DFT results

Compound	Space group	System	Theory	Remark	Result
Eu₂In	Pnma	(001) facet, outermost layer Eu, subsurface In	DFT-r2SCAN	-	outward relaxation of surface Eu atoms relative to the slab center 0.02 Å
Ti₂P	P6̄2m	(112̄0) facet, outermost layer 2 Ti, subsurface 3 P and, on the other side, outermost layer Ti, subsurface 2 Ti	DFT-r2SCAN	-	mean surface energy γ 2.14 J/m^2; isotropic part of the mean tensile surface stress 2.1 N/m
Li₂MgBr₄	Cmmm	point defect Na_Mg	r2SCAN with HSE06 band edges	further charges may be stable	(0/−) level relative to the valence band maximum 1.33 eV; (0/−) level's depth below the conduction band minimum 4.47 eV
Bi₄Ta₂O₁₁	P1̄	(010) facet, outermost layer BiO, subsurface O, from the bulk band edges	DFT-r2SCAN	-	VBM depth below vacuum 5.72 eV